1. reaction HCOOH* → HCO* + OH* on Mo(110) precovered with 1.1 PhMe per nm², 1.75 nm² cell: RPBE//rev-vdW-DF2 (remark: any barrier to entering the layer is left out) E_a,app (from the gas-phase reactant) -0.27 eV